Simulation summary

Crystal  Symmetry  Functional  Remark  Total magnetic moment per atom [μB/atom]
orthorhombic Cs2Co3Cl8  Cmmm  r2SCAN+U+rVV10  -  0.0
monoclinic K2Ag2SnSe4  P2/c  DFT (PBE)  -  0.0
tetragonal Au4Al  P4/mnc  r2SCAN meta-GGA  -  0.0
hexagonal Ti3Re3Si2B  P-62m  DFT (PBE)  -  0.0
rhombohedral K3GdCu2S4  R-3m  r2SCAN meta-GGA  -  0.0
orthorhombic Cu5Al2B3S10  C222  DFT (PBE)  -  0.0
ZrOsSi  Pnma  DFT (PBE)  -  0.0
rhombohedral dilanthanum tritelluride  R-3c  r2SCAN+rVV10  -  0.0
cubic Hg3Se2Br2  I213  r2SCAN+rVV10  -  0.0
tetragonal Rb2SnO2F2  I4/mmm  r2SCAN+rVV10  -  0.0
monoclinic AcPaO4  C2/c  r2SCAN meta-GGA  -  0.0
orthorhombic lithium perchlorate  Cmcm  r2SCAN+rVV10  -  0.0
hexagonal lithium cadmium borate  -  DFT (PBE)  -  0.0
tetragonal ScNbAl2  I4/mmm  r2SCAN meta-GGA  -  0.0
Tl3TiF6  Immm  r2SCAN+U  the magnetic order is undecided  0.1
LiNi2O4  P2/m  r2SCAN meta-GGA  the magnetic order is undecided  0.1